{"formula": "Fe2CoNiB4", "sg": "Pm, #6", "case": "(010) in-plane biaxial strain of +1%", "xc": "PBEsol", "a [Å]": 3.978, "unit cell dimension b [Å]": 2.957, "lattice constant c [Å]": 5.256, "calculated density [g cm⁻³]": 7.321, "mean nearest-neighbor separation [Å]": 1.948, "min. Co–1NN distance [Å]": 2.093}
{"formula": "Ba2TiNbS6", "sg": "P-3m1, #164", "case": "-1.6% strain applied along the [1-100] axis", "xc": "PBEsol", "a [Å]": 6.669, "lattice constant c [Å]": 5.693, "calculated density [g cm⁻³]": 4.552, "mean nearest-neighbor separation [Å]": 2.610, "min. Ba–1NN distance [Å]": 3.330, "longest Ba–X distance (X = first-shell neighbor) [Å]": 3.432}
{"formula": "Sr2HfNbO6", "sg": "P4/mmm, #123", "case": "pressure: 6 GPa", "xc": "r2SCAN", "a [Å]": 4.034, "lattice constant c [Å]": 8.083, "calculated density [g cm⁻³]": 6.849, "mean nearest-neighbor separation [Å]": 2.176, "min. O–1NN distance [Å]": 1.996, "longest O–X distance (X = first-shell neighbor) [Å]": 2.046}
{"formula": "Pb2SnTiO6", "sg": "P4mm, #99", "xc": "PBEsol", "a [Å]": 5.619, "lattice constant c [Å]": 4.171, "calculated density [g cm⁻³]": 8.534, "mean nearest-neighbor separation [Å]": 2.049, "min. O–1NN distance [Å]": 1.761, "longest O–X distance (X = first-shell neighbor) [Å]": 2.154}